Computed values

Q: What does r²SCAN+rVV10 give for pyrochlore Gd$_2$Sn$_2$O$_7$(110) on a cubic BaSnO$_3$(110) substrate?
A: The separation work is 1.24 J m⁻², the d$_{min}$ (film–substrate) is 2.06 Å and the interfacial dipole energy is -0.766 eV.

Task: estimate the HSE06 with spin–orbit coupling result for the Al$_{0.0625}$Ga$_{0.9375}$As/In$_{0.375}$Al$_{0.625}$As$_{0.25}$P$_{0.75}$ interface, strained to AlAs$_{0.625}$Sb$_{0.375}$ (001).
Answer: conduction band offset ΔE$_c$ (positive if lower in Al$_{0.0625}$Ga$_{0.9375}$As) 0.313 eV, valence band offset ΔE$_v$ (positive if lower in In$_{0.375}$Al$_{0.625}$As$_{0.25}$P$_{0.75}$) 0.615 eV, computed band gap E$_g$ of Al$_{0.0625}$Ga$_{0.9375}$As 0.840 eV and computed band gap E$_g$ of In$_{0.375}$Al$_{0.625}$As$_{0.25}$P$_{0.75}$ 1.77 eV